{"compound": "Cu3RhLa4", "space_group": "Pmm2", "method": "PET-MAD-S 1.6 (machine-learned potential)", "formation energy [eV per atom]": -0.34}
{"compound": "CaSb2O4", "space_group": "I4/mmm", "system": "at the lattice parameters of CaIn2O4", "method": "SCAN", "mean electron effective mass [electron masses]": 0.34}